Simulation summary

* am-InGaZnO4, Ga atom (bonded to 5 O; 3.88 Å from the defect) at an O vacancy (charge 0; the missing O was bonded to 3 In and 1 Zn; nearest metals In at 1.3 Å, In at 2.1 Å, Zn at 2.2 Å, In at 2.9 Å and Ga at 3.0 Å): HSE06 on r²SCAN geometries (remark: such values missed their lab check; a learned potential made the glass) ⁷¹Ga QCC (C_Q) -23.9 MHz